Simulation summary

## Zr4NiSi4 (C2/m, no. 12), neutral vacancy on the Si sublattice (9-fold site), 27-atom host supercell, chemical potentials taken from the elemental phases
HSE06 results
remark: doubtful: it includes the strain energy of another functional's geometry
formation energy E_f: 3.33 eV

## SnPtS3Se (Cm, no. 8), neutral antisite S on the Se sublattice, 36-atom host supercell, chemical potentials taken from the elemental phases
r2SCAN+D3(BJ) results
formation energy E_f: -0.28 eV

## Pb4SSe2Te (R3m, no. 160), neutral antisite Se on the Te sublattice, 32-atom host supercell, chemical potentials taken from the elemental phases
r2SCAN+SOC results
remark: doubtful: it includes the strain energy of another functional's geometry
formation energy E_f: -0.33 eV

## Cd2Zn2SeTe3 (Pm), neutral O interstitial, 32-atom cell, from the pure elements
r2SCAN+D4 results
formation energy E_f: -0.36 eV

## CaO4Cl2, neutral O vacancy in a sheet, 28-atom cell, from the pure elements
HSE06 results
remark: doubtful: it includes the strain energy of another functional's geometry
formation energy E_f: 0.15 eV

## SnGe2Si9 (Cm, no. 8), neutral F interstitial, 36-atom host supercell, chemical potentials taken from the elemental phases
r²SCAN results
formation energy E_f: -1.72 eV

## Bi2Sb4S2Te7 (P3m1, no. 156), neutral antisite Sb on the S sublattice (6-fold site), 45-atom host supercell, chemical potentials taken from the elemental phases
HSE06+D3(BJ) results
remark: doubtful: it includes the strain energy of another functional's geometry
formation energy E_f: 1.82 eV

## BaH4O3 (Pmc2_1, no. 26), neutral vacancy on the O sublattice (4-fold site), 32-atom host supercell, chemical potentials taken from the elemental phases
GGA-PBEsol results
formation energy E_f: 3.87 eV

## TiCo2Cu (P4/mmm, no. 123), neutral vacancy on the Co sublattice, 32-atom host supercell, chemical potentials taken from the elemental phases
MACE-MPA-0 (machine-learned potential) results
formation energy E_f: 1.41 eV

## BaZnGa (P-6m2, no. 187), neutral vacancy on the Ga sublattice, 24-atom host supercell, chemical potentials taken from the elemental phases
WC results
remark: doubtful: it includes the strain energy of another functional's geometry
formation energy E_f: 1.73 eV

## Ca3Au4Zn2In2 (P-3m1, no. 164), neutral native Zn interstitial, 33-atom host supercell, chemical potentials taken from the elemental phases
r2SCAN+SOC results
remark: doubtful: it includes the strain energy of another functional's geometry
formation energy E_f: 0.23 eV

## TlPdF3 (Pm-3m), neutral Tl-on-Pd antisite, 40-atom cell, from the pure elements
GGA-PBEsol results
formation energy E_f: -1.63 eV